Computed values

Within PET-OMat-S (machine-learned potential), trigonal CdZnSe2 (P3m1, no. 156) (remark: without LO-TO splitting) is found to have a highest phonon wavenumber at q = 0 (without LO–TO splitting) of 195 cm-1.
Within DFT-PBEsol, monoclinic GeHf3O8 (C2, no. 5) (remark: doubtful) is found to have a hole effective mass m_h* harmonically averaged over directions of 1.888 mₑ.